First-principles data

With DFT (PBEsol), we obtain for the band of the Si-H stretch of SiH bonded to three Si (one mode per cell) at the reacting site before the step SbH3(g) → SbH2* + H* (at two bonded surface atoms (bare Si and bare Si)) on otherwise hydrogen-terminated Si(110) surface (1.3 nm² cell) a harmonic wavenumber of 2091 cm-1.

Calculations on a gain peak (mostly the scissor of PH2 bonded to P) in the infrared difference spectrum (after less before, reacting groups only, field normal to the surface, 20 cm-1 line width) of the step PH3(g) + H* → PH2* + H2(g) (at a surface P atom; with one H on each dimer) on H-covered In0.5Ga0.5P(001)-2×2 (1.3 nm² cell) with r2SCAN+rVV10 (remark: the product may have lower forms) yield a harmonic wavenumber of 1092 cm-1.